Compound; Symmetry; System; Method; Remark; Result
TiPd4Al3; R-3m; -; r²SCAN; -; density of states within about 0.4 eV of the Fermi level 0.488 states/eV per atom
monoclinic Cu4Zn2SnGeSeS3Te4; Cm, #8; -; r²SCAN; -; "mean distance from Sn to its 4 nearest neighbours 2.634 Å; mean distance from Ge to its 4 nearest neighbours 2.483 Å"
cubic Ir-Co-Ga compound IrCo2Ga; F-43m, #216; (110) facet, 4.1 Å film; r2SCAN+rVV10; doubtful: it includes the strain energy of another functional's geometry; surface energy 2.1 J/m²
Zr6RuTe2; P31m; neutral Ru-on-Zr antisite (14-fold site), 27-atom cell; HISS; -; density of states within about 0.4 eV of the Fermi level 0.496 states/eV per atom